Simulation summary

Calculations on 21R-carborundum (-0.8% equibiaxial strain in (10-10)) with DFT-PBEsol yield a c lattice constant of 52.47 Å, a theoretical density of 3.259 g/cm³, an average nearest-neighbor distance ⟨dNN⟩ of 1.877 Å, a minimum distance from C to its nearest neighbors of 1.877 Å, a longest C–X distance (X = first-shell neighbor) of 1.885 Å and a perpendicular strain ε⊥ along the (10-10) normal of 0.287 %. Experiment gives unstrained SiC (21R, R3m) a = 3.073, c = 52.78 Å (300 K). Experiment gives unstrained SiC (phase not stated) a density of 3200 kg/m³ (filament).